Calculated properties

r2SCAN + SOC predicts that BaZr2O5 (C2/m) has a spin-orbit-induced spin splitting in the valence band of 0.00 meV, a linear-in-k valence-band spin-splitting parameter of 0.00 eV Å, an energy separation of the spin-split conduction bands of 0.00 meV and a linear spin-splitting coefficient of the conduction band of 0.00 eV Å.
r2SCAN + SOC gives orthorhombic CoLi$_5$H$_8$ (Cmmm) a spin-orbit-induced spin splitting in the valence band of 0.00 meV, a linear-in-k valence-band spin-splitting parameter of 0.00 eV Å, an energy separation of the spin-split conduction bands of 0.00 meV and a linear spin-splitting coefficient of the conduction band of 0.00 eV Å.
r2SCAN + SOC predicts that cubic BiHgSrK (F$\bar{4}$3m) has a spin-orbit-induced spin splitting in the valence band of 5 meV, a linear-in-k valence-band spin-splitting parameter of 0.38 eV Å, an energy separation of the spin-split conduction bands of 17 meV and a linear spin-splitting coefficient of the conduction band of 0.76 eV Å.
r2SCAN + SOC gives orthorhombic Na$_2$K$_3$I$_5$ (Immm) a spin-orbit-induced spin splitting in the valence band of 0.00 meV, a linear-in-k valence-band spin-splitting parameter of 0.00 eV Å, an energy separation of the spin-split conduction bands of 0.00 meV and a linear spin-splitting coefficient of the conduction band of 0.00 eV Å.
r2SCAN + SOC predicts that monoclinic Sr$_2$GeTe$_2$S$_2$ (P2$_1$/m) has a spin-orbit-induced spin splitting in the valence band of 0.00 meV, a linear-in-k valence-band spin-splitting parameter of 0.00 eV Å, an energy separation of the spin-split conduction bands of 0.00 meV and a linear spin-splitting coefficient of the conduction band of 0.00 eV Å.
r2SCAN + SOC predicts that tetragonal Li$_4$OCl$_2$ (I4/mmm) has a spin-orbit-induced spin splitting in the valence band of 0.00 meV, a linear-in-k valence-band spin-splitting parameter of 0.00 eV Å, an energy separation of the spin-split conduction bands of 0.00 meV and a linear spin-splitting coefficient of the conduction band of 0.00 eV Å.
r2SCAN + SOC gives monoclinic V$_2$K$_2$Rb$_2$O$_7$ (C2/m) a spin-orbit-induced spin splitting in the valence band of 0.00 meV, a linear-in-k valence-band spin-splitting parameter of 0.00 eV Å, an energy separation of the spin-split conduction bands of 0.00 meV and a linear spin-splitting coefficient of the conduction band of 0.00 eV Å.
r2SCAN + SOC predicts that triclinic C$_{32}$H$_{16}$I$_2$N$_8$Sn (P$\bar{1}$) has a spin-orbit-induced spin splitting in the valence band of 0.00 meV, a linear-in-k valence-band spin-splitting parameter of 0.00 eV Å, an energy separation of the spin-split conduction bands of 0.00 meV and a linear spin-splitting coefficient of the conduction band of 0.00 eV Å.